DFT results

Compound; Theory; Hole barrier from the first layer into the second [eV]; Computed first layer's gap [eV]; Computed second layer's gap [eV]
SrTiO3/AgTaxSb1−xO3 (x = 0.75) on SrTiO3(001); a dielectric-dependent hybrid + spin-orbit coupling; -0.122; 3.447; 3.486
Sr0.5Pb0.5Sn0.75Ti0.25O3/SrxPb1−xSnO3 (x = 0.5) on Sr0.5Pb0.5SnO3(001); a dielectric-dependent hybrid + spin-orbit coupling; 0.120; 3.990; 3.290